Computed values

Within r²SCAN+rVV10, TiV2O4 [Fd-3m] is found to have a formation energy per atom of -2.81 eV/atom.
AgGa3As2Te2 [P-4m2] was studied in r²SCAN+rVV10, where its bulk modulus K equals 60 GPa.